AlB₅N₆ (space group Amm2) by rev-vdW-DF2 => a-axis length 6.642 Å, b-axis length 2.595 Å, c 13.78 Å, theoretical density 2.309 g/cm3, mean distance to the closest neighbouring atom 1.477 Å, minimum first-shell coordination distance d_min of Al 1.673 Å
Tb₅FeSb₉ (space group P4/n) by GGA-PBE => a-axis length 9.698 Å, c 8.658 Å
Pr2Co15Al2 (space group R-3m) by GGA-PBE => a-axis length 8.422 Å, c 12.33 Å
Na₂Re₂AsP (space group P4mm), (001) plane strained biaxially by +3% by GGA-PBE => a-axis length 4.085 Å, c 7.027 Å, theoretical density 7.424 g/cm3, mean distance to the closest neighbouring atom 2.666 Å, minimum first-shell coordination distance d_min of As 2.554 Å, maximum distance from As to its first-shell neighbors 2.554 Å
Al₃PAs₂ (space group P3m1), (0001) plane strained biaxially by +2.4% by GGA-PBEsol => a-axis length 4.062 Å, c 9.595 Å, theoretical density 3.170 g/cm3, mean distance to the closest neighbouring atom 2.430 Å, minimum first-shell coordination distance d_min of As 2.460 Å, maximum distance from As to its first-shell neighbors 2.478 Å
Ti3N2O3 (space group Cm), +1% biaxial strain in the (010) plane by r²SCAN => a-axis length 9.802 Å, b-axis length 3.800 Å, c 9.943 Å, theoretical density 3.939 g/cm3, mean distance to the closest neighbouring atom 1.941 Å, minimum first-shell coordination distance d_min of N 1.968 Å
MgCdW2O8 (space group P2) by r²SCAN => a-axis length 4.859 Å, b-axis length 5.810 Å, c 5.032 Å, theoretical density 7.395 g/cm3, mean distance to the closest neighbouring atom 1.896 Å, angle between the a and c axes of the conventional cell 91.15 degrees
MoHfP₂ (space group P3̄m1), [112̄0] axis strained uniaxially by +2.4% by GGA-PBE => a-axis length 3.327 Å, c 6.702 Å, theoretical density 8.578 g/cm3, mean distance to the closest neighbouring atom 2.522 Å, minimum first-shell coordination distance d_min of Mo 2.489 Å, maximum distance from Mo to its first-shell neighbors 2.499 Å